DFT results

| Crystal | Space group | System | Theory | Lattice constant a [Å] | Lattice constant b [Å] | Lattice constant c [Å] | Density [g/cm³] | Mean distance to the nearest neighbour [Å] | Shortest distance from Ni to its first shell of neighbours [Å] |
|---|---|---|---|---|---|---|---|---|---|
| Mg4Ni3 | C2/m | -3% biaxial strain in the (001) plane | PBEsol | 9.557 | 4.083 | 6.124 | 4.179 | 2.473 | 2.355 |